hydroxylated bixbyite In2O3(111), with 3.4 bridging OH per nm², reaction O-Sn(OMe)3* + H2O → O-Sn(OH)(OMe)2* + MeOH (co-reactant's ligand exchange; following O-H* + Sn(OMe)4 → O-Sn(OMe)3* + MeOH; the grafted Sn is bonded to two O of the surface), 1.78 nm² cell by r2SCAN+rVV10 -> d(H–O) at the TS (bond formed) 1.12 Å, d(Sn–O) at the TS (bond formed) 2.10 Å, d(O–H) at the TS (bond cleaved) 1.35 Å, d(In–O) at the TS (bond cleaved) 2.26 Å, d(Sn–O) at the TS (bond cleaved) 2.38 Å, lower bound on the imaginary vibrational wavenumber of the transition state 290 cm-1
bare monoclinic WO3(001), reaction MeOH → OMe* + H* (dissociative adsorption), 1.08 nm² cell by r2SCAN+rVV10 (remark: the saddle may be that of another motion) -> d(H–O) at the TS (bond formed) 0.96 Å, d(O–W) at the TS (bond formed) 1.90 Å, d(H–O) at the TS (bond cleaved) 3.60 Å, lower bound on the imaginary vibrational wavenumber of the transition state 149 cm-1